Computed values

formula, space group, case, theory, electron affinity χ [eV]
Hf3S3Se2Te, R3, "sheet, 1 layer", HSEsol, 4.79